First-principles data

NaMn3Si3 (P63/m) | r2SCAN meta-GGA | volume 14.4 A^3/atom
SrLaSc3RuSn2 (Pnma) | r2SCAN meta-GGA | volume 27.1 A^3/atom